{"compound": "polar orthorhombic (space group No. 29) Hf0.5Zr0.5O2 co-substituted with Al (3.12% of cation sites) and Sc (3.12% of cation sites) plus compensating O-site vacancies (1.56% of O sites)", "system": "stress-free, one quasi-random Hf15Zr15AlScO63 cell, uniform polarization reversal with the polar and spacer layers swapping roles", "method": "r2SCAN", "remark": "the same calculation in r2SCAN+rVV10 missed its lab check; another path to the same state is lower; real films switch at far lower fields", "intrinsic switching field from the maximum slope of the energy path, forward [MV/cm]": 12.6, "ideal coercive field from the steepest point of the switching energy profile, backward [MV/cm]": 9.1}